Computed values

At the HSE06 on r²SCAN geometries level, an O atom (bonded to 3 Ga; 3.20 Å from the defect) at an O vacancy with one H 2.4 Å away (charge -1; as H on metal; the missing O was bonded to 2 Ga and 1 Zn; the metals nearest to the vacant site are Ga at 1.5 Å, Zn at 1.7 Å, Ga at 2.1 Å, Ga at 2.6 Å and Ga at 2.9 Å) in amorphous oxide of Ga and Zn in the atomic ratio 5:1 (remark: such values missed their lab check; a learned potential made the glass; metals trap two of the electrons; the sign means little, as η is near 1) shows a ¹⁷O quadrupole coupling C_Q (eQV_zz/h) of 4.65 MHz.

According to rev-vdW-DF2, an ordered monolayer of the thiol C11H25NS (R-SH → RS* + H*, R = 11-aminoundecyl, H* on a surface anion) on clean AlN(10$\bar{1}$0) surface (areal density 4.32 nm⁻², 2-molecule supercell) (remark: this kind of calculation missed its lab check; such changes were mostly too negative) has a coating-induced vacuum level shift without band bending of -0.59 eV.

At the optB88-vdW//rev-vdW-DF2 level, *Ni(CO)$_{4}$ → *Ni(CO)$_{3}$ + *CO on NiAl(110) (Al/Ni-terminated, Ni precoverage 22.4 nm⁻²) (cell cross-section 0.94 nm^2) (remark: the same calculation in rev-vdW-DF2 missed its lab check on clean surfaces' barriers; the clean surface was searched harder than the layer; the clean surface's value is doubtful) shows a TS energy shift, covered minus clean surface, gas-referenced of -0.61 eV.

According to r²SCAN-D4/SMD//B3LYP-D4, aqueous H$_{2}$O$_{2}$/HF oxidation of the Si-H bond, with Si(SiH$_{3}$)(OH)$_{2}$-H as a cluster model of silicon (multi-step oxidation pathway, 3 extra explicit waters, 1 mol L⁻¹ pre-associated etchant) (remark: this method missed its lab check) has a relative Gibbs energy of the pre-reactive complex (25 °C, separated reactants as zero) of 5.2 kJ mol⁻¹, a free energy of activation from the separated reactants to the first transition state at 25 °C (Si–O bond formation with 2 hydrogen transfers) of 48.2 kJ mol⁻¹, a Gibbs free energy of the intermediate (adduct) relative to the separated reactants at 25 °C of 48.2 kJ mol⁻¹, a Gibbs energy of the second transition state relative to the separated reactants, H–O forms, Si–H breaks, O–O breaks and 2 H transfers, 25 °C of 51.8 kJ mol⁻¹ and a relative Gibbs energy of the post-reaction complex (25 °C, separated reactants as zero) of -462.7 kJ mol⁻¹.

At the ωB97M-V/C-PCM//B3LYP-D4 level, the aqueous reaction in which the ClO⁻ anion oxidizes the germanium–silicon bond of the SiGe model cluster Ge(OH)$_{3}$-SiH$_{3}$ (extra explicit H2O: 3, etchant: 1 mol/L, reaction type: multistep oxidation) (remark: this method missed its lab check; the change with temperature is unreliable; only the oxidant's O transfer was searched, and its Cl transfer may be much faster; ωB97M-V's barriers for Ge and SiGe are far above those from measured etch rates) shows a decadic logarithm of the Eyring–Polanyi rate per bond in s⁻¹ at 80 °C with etchant at 1 mol dm⁻³ of 7.9.

According to r²SCAN, a Zn atom (bonded to 4 O; 3.55 Å from the defect) at an O vacancy (charge 0; the missing O was bonded to 4 Zn; nearest metals Zn at 1.5 Å, Zn at 1.8 Å, Zn at 1.9 Å, Zn at 2.5 Å and Zn at 3.3 Å) in amorphous Ga-Zn oxide (Ga:Zn = 1:5) (remark: not checked against measurements; a learned potential made the glass; with the core hole its sign may differ) has an initial-state ΔBE(Zn 1s) vs. the Zn mean in the defect-free film of -0.16 eV and a Zn 1s binding energy shift in the initial-state approximation, relative to the same atom without the defect of -0.01 eV.

According to r²SCAN, an O atom (bonded to 2 In and 1 Ga; to 1 In and 2 Ga without the defect; 2.75 Å from the defect) at an O vacancy holding one H (charge -1; as H on metal; the missing O was bonded to 2 In and 2 Ga; nearest metals Ga at 1.8 Å, In at 2.3 Å, In at 2.6 Å, Ga at 3.4 Å and Ga at 3.5 Å) in amorphous In-Ga oxide (In:Ga = 3:1) (remark: not checked against measurements; a learned potential made the glass; the structure isn't a minimum in HSE06; it may ionize in a larger cell; metals trap two of the electrons, and in HSE06 such forms are almost never as stable as charge +1; includes a lasting rearrangement of the glass; without the cell's charged background, about 0.2 eV higher per unit of positive charge; with the core hole its sign may differ) has an initial-state ΔBE(O 1s) vs. the O mean in the defect-free film of -0.15 eV and an O 1s binding energy shift in the initial-state approximation, relative to the same atom without the defect of -0.30 eV.

According to HISS, a N vacancy neighboring H at an interstitial site (V$_\text{N}$–H$_\text{i}$) in β-silicon nitride (3-fold Si-coordinated N site, mean distance 1.73 Å, total magnetic moment 0 μB for q = +2 and 1 μB for q = +1) (remark: one charge is never the lowest (negative U); other motions may carry the capture; one vibration describes it poorly; such barriers missed their lab check, and real ones can be far lower) has an E$_{b}$ (Marcus), electron capture, q = +2 of 0.62 eV.

According to RPBE, diffusion of the Si self-interstitial along the (113) twin boundary in C54 TiSi2 (conventional cell with a the shortest and c the longest edge) (remark: not checked against measurements) has a diffusion barrier along [1$\bar{1}$0] of 0.69 eV, an E$_{m}$ (in-plane, ⊥ [1$\bar{1}$0]) of 0.86 eV, a lowest-direction migration energy relative to bulk of 0.60 eV and a migration barrier in the easiest direction minus the bulk's, plus the segregation energy of -1.20 eV.

At the dielectric-dependent range-separated hybrid r²SCAN level, a vacancy of B beside O on N's site in free-standing monolayer h-BN (remark: the conduction band edge is a weakly bound state; such values missed their lab check) shows a (0/1-) defect level below the bottom of the conduction band of 3.44 eV.

According to HSE06, Sr-site Ag (Ag$_\text{Sr}$) in cubic strontium titanate (chemical potentials referenced to the elemental phases) (remark: not checked against measurements) has a formation energy with the Fermi level at midgap of 6.86 eV, a most stable charge state with the Fermi level at midgap of -1 e, a defect formation energy of the +3 charge state for E$_{F}$ at the valence band edge of 5.91 eV and a defect formation energy of the -1 charge state for E$_{F}$ at the valence band edge of 8.52 eV.

According to r²SCAN, an O atom (bonded to 2 In and 2 Ga; 3.52 Å from the defect) at an O vacancy holding two H (charge +2; as one H on metal and a hydroxyl; the missing O was bonded to 3 Ga; nearest metals Ga at 2.0 Å, Ga at 2.1 Å, Ga at 2.3 Å, Ga at 2.8 Å and Ga at 3.1 Å) in amorphous oxide of In and Ga in the atomic ratio 1:2 (remark: such values missed their lab check; a learned potential made the glass) has a ¹⁷O quadrupole coupling C_Q (eQV_zz/h) of 4.45 MHz and an asymmetry parameter η of the electric field gradient tensor of 0.72.

According to r²SCAN ΔSCF on r²SCAN+rVV10 geometries, a surface O atom (bonded to 3 Pt, and to Si of the adsorbate; 0.2 Å above the adsorbate-free surface's top heavy atom) beside reacted SiMe3Cl (split into C3H9Si (on O) and Cl (on Pt)) on Pt(111), with a quarter layer of O in fcc hollows (2×2) (coverage 0.94 per nm²) (remark: its lab check passed, but had no case like this; other products may be lower) has a binding energy of the O 1s photoemission line (zero at the Fermi level, calibrated using one measured line) of 530.34 eV.

At the r²SCAN molecular dynamics level, one impact of a neutral 25 eV Ar atom on rearranged form of amorphous SiO2 with F (incident along the normal, aimed at a point 0.1 Å from the highest atom, which is F, on a line that passes 0.10 Å from F 0.8 Å above the top and 1.02 Å from Si 0.4 Å below the top, slab at 0 K) (remark: the total energy wasn't well conserved; the slab is thin for this impact; one trajectory, not a mean; a learned potential made the glass) shows a kinetic energy of the retained atoms at the end of the 979 fs run of 1.34 eV, a net potential energy gained by the end of the 979 fs simulation of 4.94 eV and an E$_{diss}$ (damping into the surrounding solid, end of the 979 fs run) of 19.44 eV.

According to B3LYP-D4/C-PCM, the first transition state in the aqueous cleavage of the Si-O bond of Si(OSi(OH)3)2(OH)-OSi(OH)3 (a cluster model of SiO2) by water (helped by H3PO4) (3 further explicit waters, etchant at 1 mol/L, associative path; at this point: Si-O forms) has a Si–O distance to the leaving group of 1.720 angstrom, an imaginary frequency (absolute value) of 110 1/cm, a silicon–oxygen separation along the forming bond of 2.253 angstrom and a forming bond–leaving group bond angle of 178 °.

According to PBEsol ΔSCF on HSE06 geometries, an O atom (bonded to 2 Al at 1.76 to 1.86 Å and 1 Ga at 2.12 Å; 2.5 Å from the defect's centre; 1.2 Å into the amorphous Al2O3 from the interface) at interstitial H (charge -1; 1.1 Å into the amorphous Al2O3 from the interface) in a stack of amorphous Al$_{2}$O$_{3}$ on ($\bar{2}$01) β-Ga$_{2}$O$_{3}$ (remark: atoms' shifts narrowly missed their lab check; one small model of the interface; the glass has partly ordered; includes this model's interface dipole) has an O 1s CLS vs. the mean O 1s line in pristine β-Ga$_{2}$O$_{3}$ of -0.58 eV, an initial-state part of the O 1s shift (relative to the mean line inside the β-Ga2O3 without the defect) of -1.11 eV and a final-state (screening) part of the O 1s shift (relative to the mean line inside the β-Ga2O3 without the defect) of 0.53 eV.

At the optB88-vdW//rev-vdW-DF2 level, the reaction SiCl* + H* → HCl* + Si* on Ni/Si-terminated NiSi(010) (axes b < a < c) (remark: not checked against measurements) shows a reaction energy relative to isolated adsorbed species, without coadsorbate interactions of 1.63 eV.

According to optB88-vdW//rev-vdW-DF2, the reaction MoF5* → MoF4* + F* on Si-terminated Mo3Si(110) precovered with 8.9 Si per nm² (1.35 nm² cell) (remark: the same calculation in rev-vdW-DF2 missed its lab check on clean surfaces' barriers) has an E$_{TS}$ − E$_{IS}$, with the adsorbed reactant as initial state of 0.24 eV, a transition-state energy relative to the gas-phase reactant of -1.74 eV and a TS energy shift, covered minus clean surface, gas-referenced of 0.95 eV.

According to r²SCAN, substitutional Cl at the O site in low-density amorphous InGaZnO$_{4}$ (ρ = 5.24 g/cm³) (O site originally coordinated by Ga (1.82 Å), Zn (1.90 Å) and In (2.11 Å)) (remark: a learned potential made the glass; not checked against measurements; one site in one model) has a Fermi level, counted upwards from the conduction band minimum, at which the ion takes two electrons and parts into a neutral O vacancy and a distant ion (charge +1) of 0.11 eV.

According to optB88-vdW on rev-vdW-DF2 geometries, an ordered monolayer of the thiol C11H24OS (R-SH → RS* + ½ H2, R = 11-hydroxyundecyl) on bare Al(111) surface (remark: this kind of calculation missed its lab check) has an energetically most favorable coverage on a per-molecule basis (out of 3.63, 4.15 and 4.84) of 3.63 molecules/nm².

At the r²SCAN+rVV10 on rescaled PBEsol geometries level, the (3 3 -1) surface of iridium (Ir) (Fm$\bar{3}$m) (non-reconstructed, misoriented from the (110) plane) (remark: not checked against measurements) shows an E$_{vac}$ − E$_{F}$ of 5.13 eV.

According to rev-vdW-DF2 with HSE06 band edges, Au at an interstitial site (Au$_\text{i}$) in HZO (HfZrO$_{4}$) (P2$_{1}$) (ordered alloy, chemical potentials referenced to the elemental phases) (remark: a lower state may be missing; not checked against measurements) has a formation energy with the Fermi level at midgap of 6.83 eV and a most stable charge state with the Fermi level at midgap of 1 e.

At the r²SCAN level, an O atom (bonded to 4 In; 2.74 Å from the defect) at an O vacancy (charge 0; the missing O was bonded to 4 In; nearest metals In at 1.9 Å, In at 2.3 Å, In at 2.6 Å, In at 2.6 Å and In at 2.8 Å) in amorphous In-Ga-Zn oxide (In:Ga:Zn = 3:1:1) (remark: not checked against measurements; a learned potential made the glass; it may ionize in a larger cell; with the core hole its sign may differ) shows an initial-state ΔBE(O 1s) vs. the O mean in the defect-free film of 0.07 eV and an O 1s binding energy shift in the initial-state approximation, relative to the same atom without the defect of 0.09 eV.

At the r²SCAN-D4/SMD//B3LYP-D4 level, water attack on Si(OH)$_{3}$-F with Si–F bond rupture in aqueous media (no further explicit waters, etchant at 1 mol/L, associative path) (remark: this method missed its lab check) shows a relative Gibbs energy of the pre-reactive complex (25 °C, separated reactants as zero) of 2.0 kJ mol⁻¹, a Gibbs free energy of the intermediate (adduct) relative to the separated reactants at 25 °C of 36.8 kJ mol⁻¹, a ΔG(separated reactants → TS2) for Si–F bond cleavage with transfer of hydrogen at 25 °C of 126.0 kJ mol⁻¹ and a relative Gibbs energy of the post-reaction complex (25 °C, separated reactants as zero) of 38.4 kJ mol⁻¹.